Within PBE+D3, the (11-20) surface of PbCdS2 (space group R-3m) (4.0 Å film) is found to have an electron affinity of 3.03 eV. Within r2SCAN, Fe substituting for Ru in RuB2 (space group Pmmn) (1 in 8) is found to have a density of states within about 0.4 eV of the Fermi level of 0.253 states/eV per atom.